Simulation summary

- B2 FeRh [Pm-3m], interstitial H: r2SCAN meta-GGA H–host binding energy for a single guest atom -0.49 eV, ΔV_rel(H_i) 2.5 Å3, M_tot(host cell + one H atom) − M_tot(host cell) -0.75 μ_B, decrease in total magnetic moment on adding one H atom 0.75 μ_B
- Mg2Rh3Ge [P-3m1], H_i defect: DFT (PBEsol) H–host binding energy for a single guest atom -0.12 eV, ΔV_rel(H_i) 4.1 Å3, M_tot(host cell + one H atom) − M_tot(host cell) 0.00 μ_B
- TiTaWB6 [R3m], interstitial H: r2SCAN meta-GGA H–host binding energy for a single guest atom -2.45 eV, ΔV_rel(H_i) 4.8 Å3, M_tot(host cell + one H atom) − M_tot(host cell) 0.00 μ_B
- HfTa2C3 [Immm], H_i defect: r2SCAN meta-GGA H–host binding energy for a single guest atom -1.72 eV, ΔV_rel(H_i) 3.6 Å3, M_tot(host cell + one H atom) − M_tot(host cell) 0.00 μ_B
- Ta4VC5 [I4/m], H_i defect: r2SCAN meta-GGA H–host binding energy for a single guest atom -1.58 eV, ΔV_rel(H_i) 3.4 Å3, M_tot(host cell + one H atom) − M_tot(host cell) 0.15 μ_B
- Y4Ni2CdSn [I4/mcm], H_i defect: BEEF-vdW H–host binding energy for a single guest atom 0.61 eV, ΔV_rel(H_i) -3.0 Å3, M_tot(host cell + one H atom) − M_tot(host cell) 0.00 μ_B
- LaNdThAl6 [P-3m1], H_i defect: r2SCAN meta-GGA (remark: 4f moments left out) H–host binding energy for a single guest atom -0.14 eV, ΔV_rel(H_i) 3.7 Å3, M_tot(host cell + one H atom) − M_tot(host cell) 0.00 μ_B
- AuCu3-type ScPd3, H_i defect: r2SCAN meta-GGA H–host binding energy for a single guest atom 0.40 eV, ΔV_rel(H_i) 2.4 Å3, M_tot(host cell + one H atom) − M_tot(host cell) 0.00 μ_B